{"formula": "H1 V2", "sg": "C2/m, No. 12", "xc": "PBE", "volume [Å³/atom]": 10}